DFT results

- bare zinc-blende ZnS(110), surface Zn atom (bonded to 3 S, and to O of the adsorbate; 0.3 Å below the adsorbate-free surface's top heavy atom; one of 2 alike) beside intact adsorbed MoO2Cl2, coverage 0.82 per nm²: r2SCAN+rVV10 minimum bond distance r_min(Zn–S) 2.27 Å, length of the longest zinc–sulfur bond 2.32 Å, surface–adsorbate Zn–O bond length 2.18 Å